DFT results

Crystal & Symmetry & Case & Functional & Remark & Calculated largest energy gap near the Fermi level [eV] & Calculated electronic gap between occupied and empty levels [eV] \\
\hline
SiN2 & Pa-3 & Ru substituting for Si, 12.5% Ru & AM05 & doubtful: the moment doesn't fit the electron count, so bands are partly filled on this k-mesh & 3.180 & 0.000 \\